compound & system & method & remark & Rh 3d5/2 core-level binding energy relative to E$_F$ (calibrated against one experimental peak) [eV] & binding energy offset of the rhodium 3d5/2 photoemission peak from the substrate's own peak [eV] & Rh 3d5/2 core-level shift excluding final-state screening, relative to the same line of the substrate [eV] & Rh 3d5/2 XPS shift due to final-state effects, measured from the substrate's own peak [eV] \\
\hline
pristine rhodium (111) substrate & surface Rh atom (bonded to 9 Rh, and to O of the adsorbate; 0.1 Å above the adsorbate-free surface's top heavy atom) beside reacted HCOOH (split into CHO2 (on Rh) and H (on Rh)), 1.01 nm⁻² coverage & r2SCAN ΔSCF on r2SCAN+rVV10 geometries & other products may be lower & 307.06 & -0.16 & -0.25 & 0.09 \\